amorphous InGaZnO4, Zn atom (bonded to 4 O; 2.63 Å from the defect) at an O vacancy (charge +2; the missing O was bonded to 2 In, 1 Ga and 1 Zn; nearest metals Ga at 2.1 Å, In at 2.4 Å, Zn at 2.6 Å, In at 2.8 Å and Zn at 3.2 Å) by HSE06 on r2SCAN geometries (remark: such values missed their lab check; a learned potential made the glass; includes a lasting rearrangement of the glass) => ⁶⁷Zn quadrupole coupling constant (C_Q) 29.4 MHz